[HSE06] bixbyite In2O3, defect pair of a native oxygen interstitial and a native oxygen interstitial, charge-state-specific ground-state geometry (remark: the pair may not be bound; the supercell may bias an open shell's anisotropy; not checked against measurements): (+2/+1) charge transition level above the VBM at -1.5% hydrostatic volume change = 0.695 eV, (+2/+1) charge transition level above the VBM at +1.5% hydrostatic volume change = 0.693 eV, (+2/+1) transition level above the valence band maximum under -2% biaxial (001) in-plane strain, for the lowest-energy orientation = 0.802 eV, (+2/+1) transition level above the valence band maximum under +2% biaxial (001) in-plane strain, for the lowest-energy orientation = 0.719 eV, thermodynamic transition level (+2/+1) relative to the valence band maximum, uniaxial stress along [110] giving -1% strain, energetically preferred orientation = 0.695 eV, thermodynamic transition level (+2/+1) relative to the valence band maximum, uniaxial stress along [110] giving +1% strain, energetically preferred orientation = 0.687 eV
[HSE06] 3C-SiC in F-43m, Ga on Si's site, in its lowest form at each charge (remark: not checked against measurements): (0/-1) charge transition level above the VBM at -1.5% hydrostatic volume change = 0.309 eV, (0/-1) charge transition level above the VBM at +1.5% hydrostatic volume change = 0.305 eV, (0/-1) transition level above the valence band maximum under -2% biaxial (001) in-plane strain, for the lowest-energy orientation = 0.288 eV, (0/-1) transition level above the valence band maximum under +2% biaxial (001) in-plane strain, for the lowest-energy orientation = 0.192 eV, thermodynamic transition level (0/-1) relative to the valence band maximum, uniaxial stress along [110] giving -1% strain, energetically preferred orientation = 0.272 eV, thermodynamic transition level (0/-1) relative to the valence band maximum, uniaxial stress along [110] giving +1% strain, energetically preferred orientation = 0.285 eV
[HSE06] alpha-quartz O2Si in P3221, defect pair of the oxygen vacancy and an interstitial hydrogen atom, charge-state-specific ground-state geometry (remark: not checked against measurements): (+1/-1) charge transition level above the VBM at -1.5% hydrostatic volume change = 5.213 eV, (+1/-1) charge transition level above the VBM at +1.5% hydrostatic volume change = 5.195 eV, (+1/-1) charge transition level above the VBM at -2% biaxial strain in the (001) plane = 5.230 eV, (+1/-1) charge transition level above the VBM at +2% biaxial strain in the (001) plane = 5.171 eV, thermodynamic transition level (+1/-1) relative to the valence band maximum, uniaxial stress along [100] giving -1% strain, energetically preferred orientation = 5.222 eV, thermodynamic transition level (+1/-1) relative to the valence band maximum, uniaxial stress along [100] giving +1% strain, energetically preferred orientation = 5.196 eV
[HSE06] HfZrO4 in Pc, Ga on Hf's site next to a vacancy of O, an ordered alloy, in its lowest form at each charge (remark: its two charges lie on unlike sites or axes; not checked against measurements): (+1/-1) charge transition level above the VBM at -1.5% hydrostatic volume change = 3.791 eV, (+1/-1) charge transition level above the VBM at +1.5% hydrostatic volume change = 3.703 eV, (+1/-1) charge transition level above the VBM at -2% biaxial strain in the (001) plane = 3.790 eV, (+1/-1) charge transition level above the VBM at +2% biaxial strain in the (001) plane = 3.687 eV, defect level E(+1/-1) − E_v, uniaxially stressed along [100] to -1% strain = 3.754 eV, defect level E(+1/-1) − E_v, uniaxially stressed along [100] to +1% strain = 3.744 eV
[HSE06] m-HfO2, defect pair of a fluorine-on-oxygen substitution and a titanium-on-hafnium substitution, charge-state-specific ground-state geometry (remark: the supercell may bias an open shell's anisotropy; not checked against measurements): (0/-1) charge transition level above the VBM at -1.5% hydrostatic volume change = 5.018 eV, (0/-1) charge transition level above the VBM at +1.5% hydrostatic volume change = 4.838 eV, (0/-1) charge transition level above the VBM at -2% biaxial strain in the (001) plane = 5.094 eV, (0/-1) charge transition level above the VBM at +2% biaxial strain in the (001) plane = 4.767 eV, defect level E(0/-1) − E_v, uniaxially stressed along [100] to -1% strain = 4.980 eV, defect level E(0/-1) − E_v, uniaxially stressed along [100] to +1% strain = 4.859 eV
[HSE06] monoclinic Ga2O3, interstitial nitrogen atom, charge-state-specific ground-state geometry (remark: the supercell may bias an open shell's anisotropy; not checked against measurements): (+1/0) charge transition level above the VBM at -1.5% hydrostatic volume change = 2.141 eV, (+1/0) charge transition level above the VBM at +1.5% hydrostatic volume change = 2.168 eV, (+1/0) charge transition level above the VBM at -2% biaxial strain in the (001) plane = 2.320 eV, (+1/0) charge transition level above the VBM at +2% biaxial strain in the (001) plane = 1.876 eV, defect level E(+1/0) − E_v, uniaxially stressed along [100] to -1% strain = 2.152 eV, defect level E(+1/0) − E_v, uniaxially stressed along [100] to +1% strain = 2.152 eV
[HSE06] beta-N4Si3, interstitial iridium atom, charge-state-specific ground-state geometry (remark: the supercell may bias an open shell's anisotropy; not checked against measurements): (0/-1) charge transition level above the VBM at -1.5% hydrostatic volume change = 3.284 eV, (0/-1) charge transition level above the VBM at +1.5% hydrostatic volume change = 3.275 eV, (0/-1) charge transition level above the VBM at -2% biaxial strain in the (001) plane = 3.198 eV, (0/-1) charge transition level above the VBM at +2% biaxial strain in the (001) plane = 3.318 eV, thermodynamic transition level (0/-1) relative to the valence band maximum, uniaxial stress along [100] giving -1% strain, energetically preferred orientation = 3.155 eV, thermodynamic transition level (0/-1) relative to the valence band maximum, uniaxial stress along [100] giving +1% strain, energetically preferred orientation = 3.143 eV
[HSE06] BN in F-43m, C on N's site next to a vacancy of N, in its lowest form at each charge (remark: not checked against measurements): (+1/0) charge transition level above the VBM at -1.5% hydrostatic volume change = 1.230 eV, (+1/0) charge transition level above the VBM at +1.5% hydrostatic volume change = 1.445 eV, (+1/0) transition level above the valence band maximum under -2% biaxial (001) in-plane strain, for the lowest-energy orientation = 1.057 eV, (+1/0) transition level above the valence band maximum under +2% biaxial (001) in-plane strain, for the lowest-energy orientation = 1.401 eV, thermodynamic transition level (+1/0) relative to the valence band maximum, uniaxial stress along [110] giving -1% strain, energetically preferred orientation = 1.253 eV, thermodynamic transition level (+1/0) relative to the valence band maximum, uniaxial stress along [110] giving +1% strain, energetically preferred orientation = 1.341 eV